First-principles data

wurtzite silicon carbide(11-20) (H-terminated 9.2 Å slab) was studied in PET-OMAD-S (machine-learned potential), where its surface formation energy with respect to the bulk and H2 molecules equals -0.025 J/m2.

Within DFT (r2SCAN), 4H-germanium(0001) (H-terminated 20.0 Å slab) (remark: doubtful: it includes the strain energy of another functional's geometry) is found to have a surface formation energy with respect to the bulk and H2 molecules of 0.264 J/m2.

Within vdW-DF-cx, diamond cubic silicon(001) (Fd-3m) (H-terminated 5.5 Å slab) (remark: doubtful: it includes the strain energy of another functional's geometry) is found to have a surface formation energy with respect to the bulk and H2 molecules of 0.596 J/m2.

Within DFT-LDA, zinc blende SiGe(110) (H-terminated 15.9 Å slab) (remark: doubtful: it includes the strain energy of another functional's geometry) is found to have a surface formation energy with respect to the bulk and H2 molecules of 0.078 J/m2.